Simulation summary

formula  symmetry  system  functional  specific surface energy [J/m2]
Cs2SrZn2Se4  C2/m, No. 12  (110) facet, slab thickness = 12.2 Å  DFT-PBEsol  0.3